Simulation summary

| Formula | Symmetry | Case | Theory | Remark | Result | experiment |
|---|---|---|---|---|---|---|
| Ti$_6$Sn$_2$O | P$\bar{3}$m1, #164 | (0001) face, 14.2 Å thick | DFT-r2SCAN | - | density of states N(E) averaged over approximately E$_F$ ± 0.2 eV 1.064 states/eV per atom | - |
| Ti$_4$Ni$_4$Ge$_3$Si$_5$ | Pm, #6 | nickel-site manganese (site 1 of 4), 1 out of 8 | r²SCAN+rVV10 | - | substitution energy E$_{sub}$ 0.8 eV | - |
| TiMn$_2$Ga$_5$ | I4/mmm, #139 | (100) face, 5.7 Å thick | DFT-PBEsol | - | work function Φ 4.5 eV | - |
| GaAlTeS | P3m1, #156 | - | HSE06+D3 | - | a-axis length 3.832 angstrom; c lattice constant 8.342 angstrom; mass per unit volume 4.012 g/cm³; mean distance to the closest neighbouring atom 2.461 angstrom; mean bond length at the Te site for 3-fold coordination 2.603 angstrom | - |
| ordered WGe$_{0.5}$Si$_{1.5}$ | P2$_1$/m, #11 | (100) face, 9.1 Å thick | DFT-r2SCAN | - | work function Φ 4.5 eV | - |
| Sc$_2$S$_3$ | Fddd, #70 | sulfur-site antimony (site 2 of 2), 1 out of 24 | DD-RSH-CAM | doubtful: a hybrid seldom loses a moment, so this one has probably kept a false state from its start | theoretical largest gap near E$_F$ 0.663 eV; theoretical electronic gap between occupied and empty levels 0.000 eV; total magnetic moment per cell 0.000 μ_B; maximum local spin moment 0.022 μ_B | undoped Sc2S3 (Fddd): band gap 2.78 eV |
| CsNa$_2$Bi | P$\bar{3}$m1, #164 | (10$\bar{1}$0) face, 9.7 Å thick | DFT-r2SCAN | - | conduction band minimum below the vacuum level 1.7 eV | - |
| SnSi$_2$Ge$_3$ | C2/m, #12 | - | SevenNet-0 (machine-learned potential) | - | cell volume per atom 24 Å3/atom | - |